Calculated properties

We ran r2SCAN on monoclinic AuAgCl5 [C2/m, No. 12] (remark: doubtful: the cells may differ in a second way, such as a distortion that only some of them made, so their differences needn't come from the stated change) and found that its volume is 28.4 Å^3/atom. We ran r2SCAN+SOC on orthorhombic ZrPdGe [Pnma, No. 62] and found that its volume is 17.1 Å^3/atom. We ran r2SCAN on hexagonal RhCo7 [P-6m2, No. 187] and found that its volume is 11.2 Å^3/atom. When hexagonal SrIn6Zn4 [P-6m2, No. 187] is calculated with r2SCAN, the volume is 22.9 Å^3/atom.